monoclinic RbAuPSe$_{2}$S [C2/m] by r2SCAN+rVV10 => absolute value of the nuclear quadrupole coupling constant of gold 637 MHz, highest-frequency Au NQR line 318 MHz
monoclinic CuCdAlTe$_{3}$ [Cm] by GW (G0W0@r2SCAN) => computed energy gap 1.7 eV
rhombohedral tristrontium tungstate [R-3], W-site vanadium, site 3a at 0 0 0, in the growth that favours it most by r2SCAN with HSE06 band edges (remark: further charges may be stable) => energy of defect formation with the Fermi level at the gap centre 1.76 eV
orthorhombic LaIrZn$_{2}$ [Cmcm] by r2SCAN => η$_{Q}$(La) 0.15, zz component of the Ir electric-field-gradient tensor in its principal axis system 33.1 ×10²¹ V/m², η$_{Q}$(Ir) 0.55
tetragonal Ag$_{2}$ZnSiO$_{4}$ [I-4], neutral missing Si atom (v$_\text{Si}$), Si-rich by r2SCAN (remark: ends as Ag on Si's site, 4.1 Å from a vacancy of Ag) => defect formation enthalpy ΔH$_{f}$ 12.0 eV
monoclinic InSb$_{3}$S$_{6}$ [P2$_{1}$/m] by r2SCAN + SOC (remark: The undoped crystal's own electrons and holes change the coefficient by 10 μV/K or more up to 10¹⁸ per cm³ at 900 K, and the second set's often at heavier doping and lower temperature too. Those values hang on the gap, and on giving electrons and holes the same relaxation time. r2SCAN usually makes a gap too narrow. HSE06 gives these bands a gap of 1.73 eV) => number density of carriers of each sign without doping at 600 K 6.7e+14 per cm³
MgBr2 [R-3m] by r2SCAN + SOC => valence-band split-off energy 0.55 eV
hexagonal Ca$_{5}$V$_{3}$O$_{12}$(O$_{2}$) [P6$_{3}$/m] by HSE06 => max. abs. magnetic moment per O atom (within atomic spheres) 0.35 μ_B
orthorhombic RbAuPuTe$_{3}$ [Cmcm], 197Au Mössbauer spectrum by r2SCAN+rVV10 => quadrupolar splitting for Au -0.55 mm/s, zz component of the Au electric-field-gradient tensor in its principal axis system -5.16 ×10²¹ V/m², η$_{Q}$(Au) 0.26
monoclinic Cu$_{2}$CdIn$_{2}$Se$_{5}$ [Cm] by GW (G0W0@HSE06) => computed energy gap 0.9 eV
trigonal LiInMo$_{3}$O$_{8}$ [P3m1], Mo-site Re (Re$_\text{Mo}$), in the growth that favours it most by r2SCAN with HSE06 band edges (remark: further charges may be stable) => energy of defect formation with the Fermi level at the gap centre -0.04 eV
tetragonal ZnSnP$_{2}$(101)/tetragonal CuInSe$_{2}$(101) stack, fit 2 by HSE06 (remark: this method missed its lab check) => VBO (ZnSnP$_{2}$ − CuInSe$_{2}$) 0.06 eV
monoclinic vanadium(III) oxide by r2SCAN => Weiss temperature -92 K, slowest magnon speed 17 km/s; vs expt.: V2O3 (R-3c): Curie-Weiss temperature = -600 K (powder, metallic state, below 400 K)
monoclinic LiYSiO$_{4}$ [P2$_{1}$/c], n-type carriers by r2SCAN + SOC => thermopower at 300 K for a doping level of 1e+21 cm⁻³ -13 μV K⁻¹
rhombohedral SrCaIrAl [R3m] by r2SCAN+rVV10 => zz component of the Ir electric-field-gradient tensor in its principal axis system 6.50 ×10²¹ V/m², η$_{Q}$(Ir) 0.00, absolute value of the nuclear quadrupole coupling constant of iridium 128 MHz, highest-frequency Ir NQR line 64.1 MHz
monoclinic Ba$_{4}$Pt$_{2}$Zn$_{3}$ [C2/m] by r2SCAN => atomic volume 30 A^3/atom
cubic Co$_{2}$MnAl(100)/tetragonal KrF$_{2}$(101) by r2SCAN+rVV10 (remark: this method failed a lab check: work of separation) => W$_{sep}$ 4.61 J m-2
monoclinic Ba$_{3}$PbI$_{2}$ [C2/c] by r2SCAN+rVV10 => N(E$_{F}$) including spin-orbit coupling 0.13 per eV per atom
B-tantala [C2/c], Ta-site Ir (Ir$_\text{Ta}$) by r2SCAN with HSE06 band edges => no-phonon line energy for hole trapping by the defect in charge state -1 2.38 eV, relaxation energy E$_{rel}$ (hole capture, initial charge -1) 0.72 eV, mean phonon energy E$_{ph}$ for capture of a hole by the -1 charge state 76 meV, Huang–Rhys factor (lower bound) for hole capture in the -1 charge state 9.5, classical barrier for nonradiative hole capture in charge state -1 0.96 eV, luminescence peak if a centre of charge -1 captures a hole radiatively 1.66 eV
cubic rubidium hexaiodoplatinate [Fm-3m], valence-band holes by HSE06 + SOC => thermopower at 600 K for a doping level of 1e+18 cm⁻³ 697 μV K⁻¹, thermopower at 600 K for a doping level of 1e+19 cm⁻³ 501 μV K⁻¹, thermopower at 600 K for a doping level of 1e+20 cm⁻³ 309 μV K⁻¹, thermopower at 600 K for a doping level of 1e+21 cm⁻³ 151 μV K⁻¹
monoclinic holmium tantalate [C2/c], missing O atom (v$_\text{O}$), site 8f at 0.24 0.47 0.21 by HSE06 (remark: 4f levels left out) => (−/2−) defect level above the top of the valence band 5.59 eV, (−/2−) defect level below the bottom of the conduction band 0.13 eV
hexagonal Ba$_{3}$(BO$_{3}$)P [P6$_{3}$/mmc], O-site N (N$_\text{O}$) by r2SCAN with HSE06 band edges (remark: further charges may be stable) => (0/−) defect level above the top of the valence band 0.53 eV
tetragonal LiCeCd$_{6}$ [P4/mmm] by r2SCAN => per-atom electron population of the occupied Ce(5d) states 3.3, occupied Ce 5d band center relative to the Fermi level -1.66 eV, per-atom electron population of the occupied Ce(4f) states 1.1, occupied Ce 4f band center relative to the Fermi level -0.50 eV, per-atom electron population of the occupied Cd(4d) states 10, occupied Cd 4d band center relative to the Fermi level -9.11 eV
orthorhombic Ba$_{2}$TeSe$_{3}$ [Immm] by r2SCAN + SOC (remark: The undoped crystal's own electrons and holes change the coefficient by 10 μV/K or more up to 10²¹ per cm³ at 300 K, up to 10²¹ at 600 K and up to 10²¹ at 900 K, and the second set's often at heavier doping and lower temperature too. Those values, of which some even have their sign reversed, hang on the overlap, and on giving electrons and holes the same relaxation time. r2SCAN can close a real gap. HSE06 gives these bands no gap) => intrinsic thermopower at 300 K -1 μV K⁻¹
orthorhombic V$_{3}$CrMn [Cmcm] by r2SCAN => Pugh's ductility index (B/G) 1.92
F-43m InAs(100) on I-42d MgGeAs2(001) by HSE06 (remark: not checked against measurements) => VBO (InAs − MgGeAs$_{2}$) 0.20 eV
rhombohedral LAO [R-3c], La-site Ca adjacent to Al-site Mg (Ca$_\text{La}$–Mg$_\text{Al}$) by PBE0 (remark: the host may rearrange around Ca_La–Mg_Al(+1); a level of Ca_La–Mg_Al may be missing) => (+/0) defect level above the top of the valence band 0.69 eV
monoclinic Ba$_{6}$ZnIn$_{3}$ [P2$_{1}$/m] by r2SCAN => zz component of the Zn electric-field-gradient tensor in its principal axis system 3.58 ×10²¹ V/m², η$_{Q}$(Zn) 0.22, absolute value of the nuclear quadrupole coupling constant of zinc 10.6 MHz, highest-frequency Zn NQR line 3.14 MHz
AuRuF6 [C2/m] by r2SCAN+rVV10 => zz component of the Au electric-field-gradient tensor in its principal axis system -6.64 ×10²¹ V/m², η$_{Q}$(Au) 0.41, absolute value of the nuclear quadrupole coupling constant of gold 87.8 MHz, highest-frequency Au NQR line 45.1 MHz
monoclinic PdAu$_{2}$F$_{8}$ [P2$_{1}$/c] by r2SCAN => zz component of the Au electric-field-gradient tensor in its principal axis system -25.0 ×10²¹ V/m², η$_{Q}$(Au) 0.17, absolute value of the nuclear quadrupole coupling constant of gold 330 MHz, highest-frequency Au NQR line 166 MHz
monoclinic sodium metastannate [C2/c], valence-band holes by r2SCAN + SOC (remark: The holes are so heavy that they may hop rather than move in bands, which the calculation assumes) => peak thermoelectric power factor per relaxation time at 300 K 13 ×10¹⁰ W/(m K² s), peak thermoelectric power factor per relaxation time at 600 K 14 ×10¹⁰ W/(m K² s), peak thermoelectric power factor per relaxation time at 900 K 15 ×10¹⁰ W/(m K² s)
orthorhombic VOTe [Pmmn] by r2SCAN => Weiss temperature 201 K